Simulation summary

Crystal & System & Method & Remark & Result \\
\hline
clean Ru(0001) surface & tetrakis(ethylmethylamido)hafnium adsorbed on a full inhibitor layer of ethanol (bound by EtOH → C2H5O* + ½ H2; 5.7 per nm²), less one molecule per cell,, simulation cell cross-section 1.57 nm² & transition-state theory on r2SCAN+rVV10 & not checked against measurements; with estimated vibrations & lg(k$_{des}$/s⁻¹), molecular desorption, T = 150 °C 12.3 \\
clean TiN(100) & tricarbonyl(trimethylenemethane)ruthenium adsorbed on a full inhibitor layer of hexanethiol (bound by HexSH → C6H13S* + ½ H2; 5.6 per nm²), less one molecule per cell,, simulation cell cross-section 1.78 nm² & transition-state theory on r2SCAN+rVV10 & not checked against measurements; its electronic state is in doubt; with estimated vibrations & lg(k$_{des}$/s⁻¹), molecular desorption, T = 150 °C 12.2 \\
amorphous Si$_{3}$N$_{4}$, surface groups: 4.3 NH$_{2}$/nm² + 4.3 NH/nm² & MoCl5 adsorbed on a full inhibitor layer of dichlorodimethylsilane (bound by SiMe2Cl2 + H* → SiC2H6Cl* + HCl; 2.6 per nm²), simulation cell cross-section 1.16 nm² & transition-state theory on rev-vdW-DF2//r2SCAN+rVV10 & not checked against measurements; its electronic state is in doubt; one patch of a glass that a learned potential made; the slab has a lower form; with estimated vibrations & lg(k$_{des}$/s⁻¹), molecular desorption, T = 250 °C 12.5 \\
amorphous SiO$_{2}$ with 4.1 OH/nm² & tetrakis(dimethylamido)hafnium adsorbed on a full inhibitor layer of CF3COOH (bound by CF3COOH + OH* → C2O2F3* + H2O; 3.4 per nm²), less one molecule per cell,, simulation cell cross-section 1.45 nm² & transition-state theory on r2SCAN+rVV10 & not checked against measurements; one patch of a glass that a learned potential made; the slab has a lower form; with estimated vibrations & lg(k$_{des}$/s⁻¹), molecular desorption, T = 150 °C 12.1 \\
clean Mo(110) surface & bis(tert-butylimido)bis(dimethylamido)molybdenum adsorbed on a full inhibitor layer of butanethiol (bound by BuSH → C4H9S* + ½ H2; 5.9 per nm²), simulation cell cross-section 1.54 nm² & transition-state theory on optB88-vdW//r2SCAN+rVV10 & not checked against measurements; with estimated vibrations & lg(k$_{des}$/s⁻¹), molecular desorption, T = 150 °C 10.2; lg(k$_{des}$/s⁻¹), molecular desorption, T = 250 °C 12.0 \\
clean W(110) surface & (cyclopentadienyl)tris(dimethylamido)hafnium adsorbed on a full inhibitor layer of (dimethylamino)trimethylsilane (bound by SiMe3(NMe2) → SiC5H14N* + ½ H2; 2.0 per nm²), simulation cell cross-section 1.48 nm² & transition-state theory on optB88-vdW//r2SCAN+rVV10 & not checked against measurements; with estimated vibrations & lg(k$_{des}$/s⁻¹), molecular desorption, T = 150 °C 9.7; lg(k$_{des}$/s⁻¹), molecular desorption, T = 250 °C 11.5; lg(k$_{des}$/s⁻¹), molecular desorption, T = 350 °C 12.7 \\
clean Cu(111) surface & HfCl4 adsorbed on a full inhibitor layer of ethanol (bound by EtOH → C2H5O* + ½ H2; 4.7 per nm²), simulation cell cross-section 1.48 nm² & transition-state theory on optB88-vdW//r2SCAN+rVV10 & not checked against measurements; with estimated vibrations & lg(k$_{des}$/s⁻¹), molecular desorption, T = 150 °C 12.1; lg(k$_{des}$/s⁻¹), molecular desorption, T = 250 °C 12.9 \\
hydroxylated monoclinic ZrO2(-111), with 4.5 bridging OH per nm² & tetrakis(dimethylamido)zirconium adsorbed on a full inhibitor layer of bis(dimethylamino)dimethylsilane (bound by SiMe2(NMe2)2 + H* → SiC4H12N* + C2H7N; 2.3 per nm²), 1.33 nm² cell & transition-state theory on ωB97M-V//r2SCAN+rVV10 & not checked against measurements; the reference layer relaxed to a lower form; with estimated vibrations & lg(k$_{des}$/s⁻¹), molecular desorption, T = 150 °C 12.0 \\
amorphous HfO2 with 6.7 OH per nm² & tetrakis(dimethylamido)hafnium adsorbed on a full inhibitor layer of trimethoxy(propyl)silane (bound by Si(nPr)(OMe)3 + H* → SiC5H13O2* + CH4O; 2.5 per nm²), 1.19 nm² cell & transition-state theory on optB88-vdW//r2SCAN+rVV10 & not checked against measurements; one patch of a glass that a learned potential made; with estimated vibrations & lg(k$_{des}$/s⁻¹), molecular desorption, T = 150 °C 9.5; lg(k$_{des}$/s⁻¹), molecular desorption, T = 250 °C 11.4; lg(k$_{des}$/s⁻¹), molecular desorption, T = 350 °C 12.6 \\
H/Si(100)-(2×1) at one H per dimer atom & H2 adsorbed, simulation cell cross-section 1.18 nm² & transition-state theory on rev-vdW-DF2//r2SCAN+rVV10 & not checked against measurements & lg(k$_{des}$/s⁻¹), molecular desorption, T = 150 °C 12.8; lg(k$_{des}$/s⁻¹), molecular desorption, T = 250 °C 12.8; lg(k$_{des}$/s⁻¹), molecular desorption, T = 350 °C 12.7; lg(k$_{des}$/s⁻¹), molecular desorption, T = 450 °C 12.6 \\
H-passivated 4H-SiC(0001) with one H atom per top-layer Si & butanethiol adsorbed, simulation cell cross-section 0.98 nm² & transition-state theory on ωB97M-V//r2SCAN+rVV10 & not checked against measurements; on the hexagonally stacked one of this polytype's two terraces & lg(k$_{des}$/s⁻¹), molecular desorption, T = 150 °C 12.2; lg(k$_{des}$/s⁻¹), molecular desorption, T = 250 °C 13.0 \\
amorphous Al$_{2}$O$_{3}$ with 7.2 OH/nm² & full inhibitor layer of 1,3-diisopropylimidazol-2-ylidene (bound by IiPr → IiPr*), surface cell area 1.11 nm², 0.9 molecules nm⁻² & transition-state theory on optB88-vdW//r2SCAN+rVV10 & r2SCAN+rVV10 missed its lab check on layers' densities and losses; one more molecule would fit; one patch of a glass that a learned potential made; the slab has a lower form & lg(k$_{des}$/s⁻¹), molecular desorption, T = 150 °C -5.7; lg(k$_{des}$/s⁻¹), molecular desorption, T = 250 °C -1.0; lg(k$_{des}$/s⁻¹), molecular desorption, T = 350 °C 2.2; lg(k$_{des}$/s⁻¹), molecular desorption, T = 450 °C 4.5 \\
wurtzite CoO(0001) with 5.7 bridging OH per nm² (a model of cobalt's native oxide) & bis(ethylcyclopentadienyl)ruthenium adsorbed on a full inhibitor layer of acetic acid (bound by AcOH + OH* → C2H3O2* + H2O; 5.7 per nm²), 1.40 nm² cell & transition-state theory on r2SCAN+rVV10 & not checked against measurements; with estimated vibrations & lg(k$_{des}$/s⁻¹), molecular desorption, T = 150 °C 11.9 \\
Cu$_{2}$O(100) surface bearing 5.6 bridging OH groups per nm², representing the native oxide of copper & HfCl4 adsorbed on a full inhibitor layer of butylphosphonic acid (bound by BuPO3H2 + OH* → PC4H10O3* + H2O; 5.6 per nm²), less one molecule per cell,, simulation cell cross-section 1.43 nm² & transition-state theory on rev-vdW-DF2//r2SCAN+rVV10 & not checked against measurements; the adsorbed precursor has a lower state, perhaps behind a barrier; the reference layer relaxed to a lower form; with estimated vibrations & lg(k$_{des}$/s⁻¹), molecular desorption, T = 150 °C 12.6 \\